First-principles data

free-standing (001) slab of polar orthorhombic (Pca21) ZrO<sub>2</sub> with 6 cation layers, polar axis c, 1×2 cell, with 2 × (OH⁻ added on the positive face and H⁺ added on the negative face), doped with 2 Y for Zr and 1 O vacancy per 53 Å² cell, dopants in the middle layers
functional: r2SCAN on r2SCAN+rVV10 geometries
remark: not checked against measurements; the doped film is only metastable; includes a rearrangement of a face
E<sub>sol</sub> vs. Y<sub>2</sub>O<sub>3</sub> (bixbyite, consumed) and ZrO<sub>2</sub> (monoclinic, released): -0.077 eV per Y

C (Fd-3m), Ge on C's site next to N on C's site, in its lowest form at each charge
functional: r2SCAN
relaxation volume at charge +1, Fermi level at the top of the valence band: 10.6 Å3
relaxation volume (charge state +1, electron reservoir at the CBM): 11.5 Å3
gradient of formation energy against tensile biaxial strain, (001) plane, charge +1, p-type limit (E<sub>F</sub> at VBM): -535 meV/%
strain derivative of the defect formation energy for uniaxial stress along [110] (tensile strain positive), charge state +1, E<sub>F</sub> at the VBM, minimum over defect orientations: -275 meV/%
max. dE_f/dε over orientations (uniaxial stress ∥ [110], tensile ε > 0, q = +1, E<sub>F</sub> = E<sub>VBM</sub>): -253 meV/%

gaseous AlMeBr, name: bromo(methyl)aluminium
functional: binary-encounter-Bethe (BEB) theory on G0W0 levels//ωB97X-D3(BJ)
remark: not checked against measurements
total electron-impact ionization cross section Q<sub>ion</sub>(10 eV): 0.333 Å²
total electron-impact ionization cross section Q<sub>ion</sub>(12 eV): 1.06 Å²
total electron-impact ionization cross section Q<sub>ion</sub>(15 eV): 2.82 Å²
total electron-impact ionization cross section Q<sub>ion</sub>(20 eV): 5.71 Å²
total electron-impact ionization cross section Q<sub>ion</sub>(30 eV): 9.07 Å²
total electron-impact ionization cross section Q<sub>ion</sub>(50 eV): 11.1 Å²

Ge(100)(2×1) with 0.5 ML OH and 0.5 ML H paired on each dimer, with OH confined to one side of the row, Ta atom (in C8H24N4Ta; bonded to 4 N, and to O of the surface) of the adsorbed product of the step O-H* + Ta(NMe2)5 → O-Ta(NMe2)4* + HNMe2, coverage 0.78 per nm²
functional: PBEsol ΔSCF on r2SCAN+rVV10 geometries
remark: not checked against measurements; the product may have lower forms; less sure for a transition metal in a compound
Ta 4f7/2 CLS relative to Ta with 5 N neighbors in gaseous Ta(N(CH3)2)5: -0.23 eV

bare GaN(10-10) surface, surface N atom (bonded to 3 Ga, and to S of the adsorbate; 0.1 Å above the adsorbate-free surface's top heavy atom) beside reacted SF6 (split into F3S (on N), F (on N) and 2 × F (on Ga)), coverage 1.01 per nm²
functional: r2SCAN on r2SCAN+rVV10 geometries
remark: other products may be lower
net Bader charge of the nitrogen atom in the ground state: -1.43 e
net Bader charge of the core-ionized nitrogen atom, core-hole charge included: -1.24 e

single nickel adatom supported on monolayer PtSe<sub>2</sub> in the 1T phase, unreacted with the surface
functional: rev-vdW-DF2
remark: the same calculation in r2SCAN+rVV10 missed its lab check; the program warned about an electronic state
−E<sub>ads</sub>, relative to the free atom (positive for stable adsorption): 2.95 eV

hexagonal wurtzite-phase CdSe, space group P6₃mc (No. 186), with I on 6.25% of the Se sites (1.1×10^21 cm^-3), periodic array of neutral dopants, at the undoped r2SCAN+rVV10 lattice
functional: r2SCAN
remark: not checked against measurements
spin-orbit correction to the Fermi energy measured from the conduction band minimum of the undoped host with rigid bands at the same electron density: 0.001 eV

ZnO, Al–Cu complex (Al<sub>Zn</sub>–Cu<sub>Zn</sub>), charge +1, spin 1/2, about Cs symmetry, nucleus: Zn with 4 O at 1.96 to 1.97 Å, 3.28 Å from the atom with the most spin, mean of 2 alike
functional: r2SCAN on HSE06 geometries
remark: the isotropic part lacks core polarization
⁶⁷Zn Fermi contact parameter a: -2.14 MHz
b(⁶⁷Zn) (hyperfine convention A∥ = a + 2b): 0.28 MHz

NbSi2 (P6222), Ge on Nb's site
functional: PBEsol on r2SCAN geometries
remark: not checked against measurements
dissolution energy of Ge with elemental bulk Ge and Nb as reference states: 4.69 eV

H at an interstitial site in amorphous In-Ga-Zn oxide (In:Ga:Zn = 2:3:1 at. ratio), 174-atom sample no. 6
functional: HSE06 (relaxed in HSE06) + transition-state theory with r2SCAN prefactors
remark: a learned potential made the glass; the activation energy is too high, to judge by measurements
log10 D (cm²/s) at 100 °C, q = +1: -20.4
log10 D (cm²/s) at 200 °C, q = +1: -16.4
log10 D (cm²/s) at 300 °C, q = +1: -13.9
log10 D (cm²/s) at 400 °C, q = +1: -12.1

N on Ge's site with added H near the interface of pseudomorphic Si0.5Ge0.5 on Si(001), 3.1 Å into the Si0.5Ge0.5 from interface 1
functional: r2SCAN
remark: one site in one model; the passivant doesn't stay bonded at the defect; not checked against measurements
E<sub>bind</sub> of H (isolated-atom reference, positive = stable against loss of the atom), same charge 0 with and without the atom: 2.63 eV
E<sub>bind</sub>(H) (relative to the isolated atom, ε<sub>F</sub> at the VBM of Si<sub>0.5</sub>Ge<sub>0.5</sub>, positive if exothermic): 2.63 eV
H binding energy relative to the gas-phase atom (positive when bound, E<sub>F</sub> midway between the VBM and CBM of Si<sub>0.5</sub>Ge<sub>0.5</sub>): 2.55 eV

Si<sub>3</sub>N<sub>4</sub> film on the Si(111) substrate, N atom (bonded to 3 Si at 1.74 to 1.82 Å; 3.4 Å from the defect's centre; 0.7 Å into the amorphous Si3N4 from the interface) at an N vacancy (charge -1; 1.2 Å into the amorphous Si3N4 from the interface) in a stack
functional: HSE06
remark: one small model of the interface
IAO partial charge on N in the ground state: -1.09 e

clean α-Al<sub>2</sub>O<sub>3</sub>(0001), N atom (bonded to 2 C and Si, and to Al of the surface; one of 2 alike) of intact adsorbed SiH2(NMe2)2, coverage 0.73 per nm²
functional: HSE06 ΔSCF on r2SCAN+rVV10 geometries
remark: not checked against measurements; partly dissociated, with a bond stretched by over 18%; a bond of the surface opens
core-level N 1s binding-energy shift (relative to N bonded to 2 C and Si in gaseous SiH2(NMe2)2): -0.24 eV

sinoite (Si<sub>2</sub>N<sub>2</sub>O), Al–Al complex (Al<sub>Si</sub>–Al<sub>Si</sub>), charge +1, spin 3/2, about C1 symmetry, nucleus: Al with 1 O at 1.68 Å and 3 N at 1.80 to 1.90 Å, part of the defect, 1.86 Å from the atom with the most spin
functional: PBEsol on HSE06 geometries
remark: not a gapped ground state in this method
local spin population from Voronoi analysis: 0.002 electrons

gaseous SnH3(NEt2), name: (diethylamido)trihydridotin
functional: binary-encounter-Bethe (BEB) theory on G0W0 levels//ωB97X-D3(BJ)
remark: this method missed its lab check
peak electron-impact total ionization cross section (TICS): 19.7 Å²

gaseous RuH2(PF3)2, name: dihydridobis(trifluorophosphine)ruthenium
functional: binary-encounter-Bethe (BEB) theory on G0W0 levels//ωB97X-D3(BJ)
remark: not checked against measurements
peak electron-impact total ionization cross section (TICS): 19.1 Å²
electron impact energy at maximum σ<sub>ion</sub>: 96 eV

CH3Cl adsorbed on Rh(100)
functional: r2SCAN+rVV10//rev-vdW-DF2
remark: the same calculation in rev-vdW-DF2 missed its lab check
adsorption energy E<sub>ads</sub> (negative = bound): -0.81 eV
formation energy w.r.t. CH<sub>4</sub>(g) + HCl(g) + H<sub>2</sub>(g): 0.14 eV

Si3N4 on the polar faces of Al0.25Ga0.75N, N atom (bonded to 1 H at 1.02 Å and 2 Si at 1.75 to 1.81 Å; 2.7 Å from the defect's centre; 2.2 Å into the amorphous Si3N4 from the interface at the N face (000-1) of Al0.25Ga0.75N) at an N vacancy (charge 0; spin moment 1 μB; 3.7 Å into the amorphous Si3N4 from the interface at the N face (000-1) of Al0.25Ga0.75N) in a stack
functional: PBEsol ΔSCF on HSE06 geometries
remark: atoms' shifts narrowly missed their lab check; one small model of the interface; the carrier is trapped on other atoms nearby
initial-state N 1s binding energy shift relative to the same atom in the defect-free structure: -0.05 eV
final-state (screening) contribution to the N 1s binding energy shift relative to the same atom in the defect-free structure: 0.02 eV

the reaction AlClI3* → AlClI2* + I* on Al-terminated D023-ZrAl3(110)
functional: optB88-vdW//rev-vdW-DF2
remark: the same calculation in rev-vdW-DF2 missed its lab check; an earlier saddle may be higher
forward barrier E<sub>a</sub>,fwd, referenced to the adsorbed reactant: 0.05 eV

Ir(CH<sub>2</sub>CHCHCH)/Ir(100) adsorption system
functional: rev-vdW-DF2
shortest bond from adsorbate Ir to surface Ir: 2.54 Å
shortest adsorbate-to-substrate C–Ir bond distance: 2.07 Å
largest C-C bond length inside the adsorbate: 1.50 Å
max. Ir-C bond length (adsorbate): 2.29 Å

monolayer GaSe on a polar monolayer of α-In2Se3-type Al2Se3, 1×1 on 1×1 cells, the polar layer strained to fit, the polar layer's dipole towards GaSe, which lies on its fourfold side
functional: HSE06 on r2SCAN+rVV10 geometries
remark: not checked against measurements
valence band edge position E<sub>V</sub> relative to E<sub>vac</sub> above the slab (at 0.24 of the path from Γ to M): -5.215 eV
layer 1 character of the valence-band maximum (bottom layer = 1): 100 %
layer 2 character of the valence-band maximum (bottom layer = 1): 0.00 %
Γ-valley conduction band edge E<sub>c</sub> relative to the vacuum level on the upper side: -3.363 eV
fraction of the CBM probability density in layer 1 from the bottom: 7 %
fraction of the CBM probability density in layer 2 from the bottom: 93 %

GaAs, O–Sn complex (O<sub>As</sub>–Sn<sub>Ga</sub>), in its lowest form at each charge
functional: r2SCAN
P<sub>min</sub> (q = 0), lowest principal value of the elastic dipole tensor P<sub>ij</sub> (P > 0 for expansion): -9.7 eV
second-largest principal component of the elastic dipole tensor for charge state 0 (positive if the defect expands the lattice): -9.7 eV
maximum eigenvalue of the elastic dipole tensor P<sub>ij</sub> for q = 0 (positive = expansive): 5.3 eV

interstitial hydrogen in amorphous tin zinc oxide (Sn:Zn = 1:1), 155-atom sample no. 4
functional: r2SCAN
remark: a learned potential made the glass; the activation energy is too high, to judge by measurements on In-Ga-Zn oxides
percolation barrier for migration, referenced to the deepest site, charge +1: 1.22 eV

monoclinic HfO<sub>2</sub>, C–Sn complex (C<sub>O</sub>–Sn<sub>Hf</sub>), on the O site with 3 Hf neighbours at a mean 2.08 Å, net spin 0 μB at charge +2 and 1 μB at charge +1, in a metastable form at charge +1
functional: r2SCAN + one-dimensional multiphonon theory with HSE06 coupling
remark: it has rearranged away from the named sites; one charge is never the lowest (negative U); from an extrapolated curve; near or past the s-wave limit, so it only shows fast capture; such values missed their lab check badly, and real capture can be far faster
electron capture cross-section σ<sub>n</sub> at 300 K via direct multiphonon emission, defect charge q = +2 before capture: 4.1e-13 cm²

α-cristobalite SiO<sub>2</sub>(101) surface with 4.9 single silanol groups/nm², reaction O-BBr2* + H2O → O-BBr(OH)* + HBr (co-reactant's ligand exchange; following O-H* + BBr3 → O-BBr2* + HBr; the grafted B is bonded to one O of the surface), 1.63 nm² cell
functional: HSE06-D3(BJ)//r2SCAN+rVV10 with a ωB97M-V cluster correction
remark: r2SCAN+rVV10 missed its lab check on barriers
intrinsic activation energy (adsorbed state to transition state): 0.61 eV
E<sub>TS</sub> relative to the separated reactants: -0.53 eV
back-reaction barrier from the surface-bound products: 0.41 eV
overall kinetic barrier (largest E<sub>later</sub> − E<sub>earlier</sub> over all pairs of states, counting desorption): 0.61 eV

parallel two-layer stack with GaS (AbbA) below and MgCl<sub>2</sub> (BcA) above, sites lettered from the bottom, anions in capitals, strained to a common lattice
functional: LDA
remark: not checked against measurements
d<sub>int</sub> (distance between the layers' facing atomic planes): 3.041 Å
electrostatic potential of the top vacuum region relative to the bottom one: 118.4 mV
wavenumber of the rigid-layer shear mode: 17.9 cm^-1
interlayer breathing frequency ω<sub>LB</sub> in the rigid-layer model: 37.0 cm^-1

zircon-type ZrSiO<sub>4</sub>, substitutional La on the Zr site (La<sub>Zr</sub>), net spin 2 μB at charge +1 and 1 μB at charge 0
functional: HISS + one-dimensional multiphonon theory with HSE06 coupling
remark: the carrier changes its orbital on the way; from an extrapolated curve; such values missed their lab check badly, and real capture can be far faster
σ<sub>p</sub>(T = 300 K) for direct multiphonon capture of a hole at a defect of charge 0: 1.3e-15 cm²

tetragonal NbP (I4<sub>1</sub>md, #109), free-standing 0.67 nm thick (100) film, 4 atomic layers, with 2.6 Cl atoms/nm² adsorbed in an ordered layer on the top face
functional: r2SCAN
separation of atomic planes 1 and 2 from the top after relaxation: 1.551 Å
separation of atomic planes 2 and 3 from the top after relaxation: 1.742 Å
separation of atomic planes 3 and 4 from the top after relaxation: 1.554 Å

In-Ga-Zn oxide (amorphous, 3:1:2 metal atomic ratio), O atom (bonded to 1 Ga and 2 Zn; 2.85 Å from the defect) at an O vacancy (charge +2; the missing O was bonded to 2 In, 1 Ga and 1 Zn; nearest metals In at 2.0 Å, Ga at 2.1 Å, In at 2.6 Å, Zn at 2.8 Å and Zn at 3.2 Å)
functional: r2SCAN
remark: such values missed their lab check; a learned potential made the glass; includes a lasting rearrangement of the glass
¹⁷O C_Q: 4.25 MHz
quadrupole asymmetry parameter η: 0.39

V_O defect in amorphous In-Sn-Zn oxide, In/Sn/Zn = 1/1/1, Fermi level at the conduction band minimum, against ½O2
functional: HSE06 (relaxed in HSE06)
remark: a learned potential made the glass; not checked against measurements; some of its traps are shallow in r2SCAN, and may ionise in a larger cell
σ(E<sub>f</sub>) over sites, q = 0: 0.39 eV

In-Ga-Zn oxide (amorphous, 5:1:6 metal atomic ratio), Zn atom (bonded to 3 O and 1 H; to 4 O without the defect; 1.65 Å from the defect) at an O vacancy holding one H (charge -1; as H on metal; the missing O was bonded to 1 In and 2 Zn; nearest metals Zn at 1.9 Å, Zn at 2.0 Å, In at 2.4 Å, In at 2.7 Å and Zn at 2.8 Å)
functional: HSE06 on r2SCAN geometries
remark: such values missed their lab check; a learned potential made the glass; metals trap two of the electrons, and in HSE06 such forms are almost never as stable as charge +1
⁶⁷Zn quadrupole coupling constant (C_Q): -11.5 MHz

cubic ZrN (Fm-3m, #225), B trapped at a vacancy of N, B next to 6 Zr, including the vacancy's formation, B taken from α-rhombohedral B, removed N referred to the pure element
functional: PBEsol on rescaled r2SCAN geometries
remark: not checked against measurements
solution energy E<sub>sol</sub> excluding zero-point energy: 2.60 eV